First-principles data

WCl5 (space group C2/m) was studied in hybrid DFT (HSE06), where its magnitude of the largest W magnetic moment within atomic spheres equals 0.57 μ_B. Cs2HgMnBr6 (space group Fm-3m) was studied in hybrid DFT (HSE06), where its magnitude of the largest Mn magnetic moment within atomic spheres equals 4.52 μ_B. Within hybrid DFT (HSE06), Cs2Pa3OsO12 (space group R-3m) is found to have a magnitude of the largest Os magnetic moment within atomic spheres of 0.42 μ_B. AgCo(SO4)2 (space group C2/m) was studied in hybrid DFT (HSE06), where its magnitude of the largest Co magnetic moment within atomic spheres equals 2.66 μ_B and its magnitude of the largest Ag magnetic moment within atomic spheres equals 0.52 μ_B. Within hybrid DFT (HSE06), CaCuMg14O16 (space group Pmmm) is found to have a magnitude of the largest Cu magnetic moment within atomic spheres of 0.74 μ_B. Tl2AgBr2Cl2 (space group Pmm2) was studied in hybrid DFT (HSE06), where its magnitude of the largest Ag magnetic moment within atomic spheres equals 0.33 μ_B, its magnitude of the largest Br magnetic moment within atomic spheres equals 0.14 μ_B and its magnitude of the largest Cl magnetic moment within atomic spheres equals 0.10 μ_B. Within hybrid DFT (HSE06), CsMoF4 (space group P21/c) is found to have a magnitude of the largest Mo magnetic moment within atomic spheres of 1.70 μ_B. MnBr2Cl (space group Pnna) was studied in hybrid DFT (HSE06), where its magnitude of the largest Mn magnetic moment within atomic spheres equals 3.97 μ_B and its magnitude of the largest Br magnetic moment within atomic spheres equals 0.10 μ_B. Cu2InF6 (space group Pnnm) was studied in hybrid DFT (HSE06), where its magnitude of the largest Cu magnetic moment within atomic spheres equals 0.44 μ_B. Ruddlesden-Popper Nd4Ni3O10 (space group P21/c) was studied in hybrid DFT (HSE06) (remark: 4f moments left out), where its magnitude of the largest Ni magnetic moment within atomic spheres equals 1.42 μ_B. Within hybrid DFT (HSE06), ordered Rb0.5Li0.5FeBr4 (space group C2/m) is found to have a magnitude of the largest Fe magnetic moment within atomic spheres of 3.93 μ_B and a magnitude of the largest Br magnetic moment within atomic spheres of 0.14 μ_B. Pb2Ni(PO4)2 (space group P21/c) was studied in hybrid DFT (HSE06), where its magnitude of the largest Ni magnetic moment within atomic spheres equals 1.73 μ_B.